* Ag2FCl [P4/mmm]: MS2 effective mass of electrons 0.34 mₑ
* Sn<sub>2</sub>BiNbO<sub>6</sub> [P4/mmm, #123]: r²SCAN (remark: doubtful: it includes the strain energy of another functional's geometry) ΔH<sub>f</sub> -1.42 eV/atom
* ordered Ge<sub>1.5</sub>Si<sub>1.5</sub>N<sub>4</sub> [P-6, #174], -1.5% uniaxial deformation along [1-100]: HSE06 calculated bandgap 4.73 eV
* Na<sub>3</sub>Cl<sub>2</sub>Br [I4/mmm, #139], +1% biaxial strain parallel to (110): PBE E<sub>strain</sub> 0.422 meV atom⁻¹, average of the two in-plane principal stresses (tension taken as positive) 0.452 GPa
* rock salt lanthanum monophosphide [Fm-3m, #225]: LDA (remark: doubtful) average DOS within approximately ±0.2 eV of the Fermi level 0.103 states/eV per atom
* Pb4Sn3S5Se2 [R3m], -2% biaxial strain in the (0001) plane: PBE out-of-plane strain ε<sub>⊥</sub> for the (0001) orientation 1.967 %
* HfGeZrTiO<sub>8</sub> [I-4, #82], +2.4% biaxial strain parallel to (001): PBEsol (remark: doubtful) hole effective mass (harmonic mean over directions) 2.276 mₑ
* scandium orthoaluminate [R3m, #160], +2% uniaxial deformation along [11-20]: PBEsol a-axis lattice constant 3.206 Å, c 17.35 Å, mass per unit volume 3.819 g cm⁻³, mean nearest-neighbour (NN) spacing 1.908 Å, shortest Al–neighbor distance in the first coordination shell 1.856 Å, maximum distance from Al to its first-shell neighbors 1.895 Å [observed: unstrained ScAlO3 (perovskite, Pnma): density = 4.28 g/cm³]
* tetragonal zirconium(IV) oxide: PBEsol G<sub>Hill</sub> 76.81 GPa, aggregate Young's modulus Y (VRH) 203.1 GPa, elastic stiffness constant C<sub>11</sub> 372.6 GPa, elastic stiffness constant C<sub>12</sub> 223.3 GPa, elastic stiffness constant C<sub>13</sub> 65.36 GPa [observed: Young's modulus = 200 GPa (TZP ceramic); ZrO2 (baddeleyite, P21/c): shear modulus = 97 GPa]
* germanium(IV) oxide [P3<sub>1</sub>21, #152], pressure: 6 GPa: HSEsol calculated bandgap 5.50 eV [observed: GeO2 (rutile, P42/mnm) at ambient pressure: band gap = 4.68 eV]
* ScRh<sub>3</sub>C [Pm-3m, #221]: r²SCAN (remark: doubtful) ΔH<sub>f</sub> -0.58 eV/atom
* magnesium selenide [P6<sub>3</sub>mc, #186]: PBE0@PBE calculated minimum direct band gap 4.127 eV [observed: MgSe (zinc blende, F-43m): band gap = 4.05 eV (300 K)]